compound & system & functional & remark & result \\
\hline
surface reaction NH(ads) → H(ads) + N(ads) on Ni/Si-terminated NiSi(111) & - & r²SCAN+rVV10//rev-vdW-DF2 & not checked against measurements & ΔE$_{r}$ (each adsorbed species calculated separately) 0.15 eV \\
the reaction CH3C(CH)N* + O* → CH3C(C)N* + OH* on Mo(321) & - & rev-vdW-DF2 & not checked against measurements & ΔE$_{r}$ (each adsorbed species calculated separately) 0.51 eV \\
cyclo[CH(O)CHCHCHCHCH]* + O* → cyclo[CCHCH(O)CHCHCH]* + OH* on Ru(10$\bar{1}$5) & - & RPBE//rev-vdW-DF2 & not checked against measurements & ΔE$_{r}$ (each adsorbed species calculated separately) 0.61 eV \\
dissociation of Mo(N(CH$_{3}$)$_{2}$)* into Mo* and N(CH$_{3}$)$_{2}$* on Si-terminated Mo$_{3}$Si(110) & - & r²SCAN+rVV10//rev-vdW-DF2 & this method puts whole depositions too far uphill & ΔE$_{r}$ (each adsorbed species calculated separately) 0.50 eV \\
reaction Rh(acac)(cod)* + O* → Rh(acac)* + cyclo[CH(O)CH2CH2CHCHCH2CH2CH]* on Rh(211) & acac: acetylacetonate, cod: 1,5-cyclooctadiene & rev-vdW-DF2 & this method puts whole depositions too far uphill & ΔE$_{r}$ (each adsorbed species calculated separately) -0.40 eV \\
dimerized Si(100)-(2×1) with one terminal Si-H bond per dimer atom & etch step (*O)(*Si)(*SiH)SiH + H2O2(g) → (*Si)(*SiH)SiH(OH) + *OOH (H2O2 breaking the Si-O back bond; O inserted in one of its back bonds), computational cell spanning 1.18 nm² in the surface plane & rev-vdW-DF2//r²SCAN+rVV10 & not checked against measurements & ΔE (separated reactants → product) 0.27 eV \\
the reaction W((CH3)3CN)2(N(CH3)2)2* → W((CH3)3CN)2(N(CH3)2)* + N(CH3)2* on Si-terminated tetragonal WSi2(112) & - & rev-vdW-DF2 & this method puts whole depositions too far uphill & ΔE$_{r}$ (each adsorbed species calculated separately) -1.49 eV \\
elementary step CH$_{3}$NHCCH$_{2}$* + * → CH$_{2}$CNHCH$_{2}$* + H* on Ni(111) & - & RPBE//rev-vdW-DF2 & not checked against measurements & ΔE$_{r}$ (each adsorbed species calculated separately) 0.28 eV \\